Calculated properties

Sc2TiGa9 (P4/mmm) by DFT (r2SCAN) => width of hyperbolic range 0.00 eV, mean interband ε2 from 800 to 2500 nm 32
Zr3Rh2In3 (P-62m) by DFT (r2SCAN) => width of hyperbolic range 0.00 eV, mean interband ε2 from 800 to 2500 nm 39
Ni4AlGe3 (Cm) by DFT (r2SCAN) => width of hyperbolic range 0.00 eV, mean interband ε2 from 800 to 2500 nm 27
Y2Pt4Al3 (Cmce) by DFT (r2SCAN) => width of hyperbolic range 0.00 eV, mean interband ε2 from 800 to 2500 nm 40
La2ZnIn3 (Pmm2) by DFT (r2SCAN) => width of hyperbolic range 0.00 eV, mean interband ε2 from 800 to 2500 nm 26
Nb5Pd2 (I4/mmm) by DFT (r2SCAN) => width of hyperbolic range 0.00 eV, mean interband ε2 from 800 to 2500 nm 52
LaYSc6 (P-6m2) by DFT (r2SCAN) => width of hyperbolic range 0.00 eV, mean interband ε2 from 800 to 2500 nm 32
Nb5Mo4Pd (P4/mmm) by DFT (r2SCAN) => width of hyperbolic range 0.00 eV, mean interband ε2 from 800 to 2500 nm 64
La6SnGe (P4/mmm) by DFT (r2SCAN) => width of hyperbolic range 0.00 eV, mean interband ε2 from 800 to 2500 nm 42
Ba2Bi3Sb2 (C2/m) by r2SCAN+rVV10 => width of hyperbolic range 0.00 eV, mean interband ε2 from 800 to 2500 nm 27
MoRu3 (P-6m2) by DFT (r2SCAN) => width of hyperbolic range 0.00 eV, mean interband ε2 from 800 to 2500 nm 61
BaZnAs2 (I4/mmm) by r2SCAN+rVV10 => width of hyperbolic range 1.40 eV, mean interband ε2 from 800 to 2500 nm 5.2
Ca3Mg4Zn4 (Immm) by DFT (r2SCAN) => width of hyperbolic range 0.00 eV, mean interband ε2 from 800 to 2500 nm 36
Ca3ZrPd4 (P4/mmm) by DFT (r2SCAN) => width of hyperbolic range 0.00 eV, mean interband ε2 from 800 to 2500 nm 44
Ti2W3Si4 (P21/c) by DFT (r2SCAN) => width of hyperbolic range 0.00 eV, mean interband ε2 from 800 to 2500 nm 51
Y2AgGa2 (C2/m) by DFT (r2SCAN) => width of hyperbolic range 0.00 eV, mean interband ε2 from 800 to 2500 nm 37
Y3In (P63/mmc) by DFT (r2SCAN) => width of hyperbolic range 0.00 eV, mean interband ε2 from 800 to 2500 nm 29
Ni2In9 (P2/m) by DFT (r2SCAN) => width of hyperbolic range 0.00 eV, mean interband ε2 from 800 to 2500 nm 71
MgIn2Sn (P4mm) by DFT (r2SCAN) => width of hyperbolic range 0.00 eV, mean interband ε2 from 800 to 2500 nm 79
Ni5Ga6 (Immm) by DFT (r2SCAN) => width of hyperbolic range 0.00 eV, mean interband ε2 from 800 to 2500 nm 38
Zr4IrPd (Cmmm) by DFT (r2SCAN) => width of hyperbolic range 0.00 eV, mean interband ε2 from 800 to 2500 nm 46
Y3RuAg2 (P4/mmm) by DFT (r2SCAN) => width of hyperbolic range 0.00 eV, mean interband ε2 from 800 to 2500 nm 26
Sr2Ag3Zn4Ga (P-4m2) by DFT (r2SCAN) => width of hyperbolic range 0.00 eV, mean interband ε2 from 800 to 2500 nm 44
Ba3LaZn4 (P4/mmm) by DFT (r2SCAN) => width of hyperbolic range 0.00 eV, mean interband ε2 from 800 to 2500 nm 30